Crystal; Symmetry; System; Theory; Result
InTaS2Se2; Pm; +0.5% biaxial strain in the (100) plane; PBE+D3(BJ); "strain energy Es 0.295 meV/atom; average in-plane stress (tensile positive) 0.463 GPa"
Li2TaNbO6; R3; +1.2% biaxial strain in the (0001) plane; PET-OMAD-S (machine-learned potential); "strain energy Es 1.959 meV/atom; average in-plane stress (tensile positive) 2.468 GPa"
LaYO3; P3m1; +1.5% biaxial strain in the (10-10) plane; WC; "strain energy Es 2.291 meV/atom; average in-plane stress (tensile positive) 1.616 GPa"
Fe4CoPt5; P4/mmm; -0.75% uniaxial strain along [100]; PET-OMat-S (machine-learned potential); "strain energy Es 0.961 meV/atom; longitudinal stress in uniaxial tension (+) or compression (−) -3.251 GPa"